Compound	Case	Method	Remark	Electron affinity [eV]
ordered In0.5Ga0.5Te	2D form	PBEsol	doubtful	4.04
GeS	sheet, -0.75% uniaxial strain along a shortest lattice vector	revPBE+SOC	-	3.26
AgBiCl4	2D form, lattice fixed to that of NaBiCl4	PBEsol	-	4.67
ordered MoS0.5Se1.5	2D form, uniaxial strain of -1% in the sheet plane, transverse to the shortest primitive vector	HSEsol	doubtful	3.58
TiSSe	2D form, lattice fixed to that of SnSSe	WC	-	5.65
NbSeSCl2	sheet	PBE0@PBE	-	2.89
InSe	sheet	PBE	-	4.67
Ba3ICl5	2D form, lattice fixed to that of Pb3ICl5	RPBE	doubtful	2.36
GeBi2Se2Te2	2D form	HSEsol	doubtful	5.69
platinum(IV) selenide	2D form, lattice fixed to that of PtS2	LDA	-	4.23
ZrSnS4	2D form, uniaxial strain of +0.75% in the sheet plane, transverse to the shortest primitive vector	HSE06@PBE	-	6.01
SnSc2Se4	sheet	PBEsol	doubtful	5.01
ordered W0.5Mo0.5O3	2D form	HSEsol	doubtful	7.07
ordered WS1.5Se0.5	2D form, uniaxial Δa/a0 = +2%, with a the shortest lattice vector	HSE06	doubtful	3.59
FeAu2SiS4	2D form	PBEsol	-	4.41
ordered Hf0.5Zr0.5S2	2D form, uniaxial Δa/a0 = +1.6%, with a the shortest lattice vector	LDA	-	5.50
SnPtSe4	2D form	r²SCAN	-	4.68
Sn3PbS2Se2	sheet, -1.5% biaxial strain in its plane	PBE0@PBE	doubtful	2.71
ordered WTe1.5S0.5	2D form, in-plane εxx = εyy = -1.5%	r²SCAN	doubtful	3.76
CuAlI4	2D form	PW91	-	4.28
MoS2	sheet, +2.4% biaxial strain in its plane	HSE06@PBE	-	4.30
molybdenum(IV) telluride	2D form	PBEsol	-	3.71
bismuth tellurium iodide	2D form, in-plane εxx = εyy = +2%	HSE03	doubtful	4.51
tin dibromide	2D form	MS2	-	4.09
plumbous oxide	2D form	r²SCAN	-	1.71
ordered W0.5Mo0.5Te2	2D form, uniaxial Δa/a0 = +1%, with a the shortest lattice vector	r²SCAN	-	4.75
BO2N	sheet	LDA	doubtful	7.50
germanium(II) telluride	2D form	HSE06@PBE	-	3.21
Si2AsP	sheet	revTPSS	doubtful	3.95
SnI2	sheet	PBE+D3	-	3.83
HfSSe	2D form	vdW-DF-C09	doubtful	5.05
ScAsSe2Te	2D form	PBE	doubtful	4.42